Formula & Space group & Functional & Formation energy [eV/atom] \\
\hline
Ti$_{5}$HfN$_{6}$ & P$\bar{3}$m1, no. 164 & SevenNet-l3i5 (machine-learned potential) & -1.8 \\